DFT results

When a thin film exposing the (100) face of ZrO₂ (zirconium dioxide) (~10 Å thick, outermost O replaced by Se) is calculated with HSE06@PBE, the calculated band gap is 1.7 eV.